Simulation summary

When the alpha-FeSi₂ (100) surface is calculated with r²SCAN, the specific surface energy is 1.9 J m-2.